Computed values

AgC2O2 in P21/c, holes in the valence band by r²SCAN+SOC → Seebeck coefficient at 300 K and a carrier concentration of 1e+18 cm⁻³ 683 μV/K, Seebeck coefficient at 300 K and a carrier concentration of 1e+19 cm⁻³ 485 μV/K, Seebeck coefficient at 300 K and a carrier concentration of 1e+20 cm⁻³ 289 μV/K, Seebeck coefficient at 300 K and a carrier concentration of 1e+21 cm⁻³ 108 μV/K
Y2CSe in R3m, absolute temperature 600 K by r²SCAN → κ_lat (a axis) 4.7 W/(m K), κL,b 4.7 W/(m K), LTC along the c-axis 3.9 W/(m K)
Sr2VN3 in C2/c by r²SCAN → frequency of the strongest IR mode 714 cm^-1, integrated intensity of the strongest infrared absorption band 2050 km/mol, sum of infrared (IR) band intensities 8545 km/mol, highest infrared-active longitudinal optical mode frequency 964 cm^-1
scandium iridium boride (ScIr3B) in Pm-3m by r²SCAN → Tc (μ* = 0.10) 0.43 K, Tc (μ* = 0.16) 0.00 K